Calculated properties

r2SCAN meta-GGA run on α-Al2O3 (R-3c), C on O's site next to a vacancy of O, charge +2 finished: Al Bader charge (one atom, 1.6 Å from the defect center) = 2.44 e, O Bader charge (one atom, 2.1 Å from the defect center) = -1.44 e, Al Bader charge (one atom, 2.3 Å from the defect center) = 2.47 e, O Bader charge (one atom, 2.3 Å from the defect center) = -1.67 e, average Bader charge of 2 Al atoms 2.4 Å from the defect center = 2.47 e, Al Bader charge (one atom, 2.5 Å from the defect center) = 2.49 e